Calculated properties

BiNbF10 (space group P-1) was studied in r2SCAN+rVV10, where its electron effective mass equals 2.10 m₀.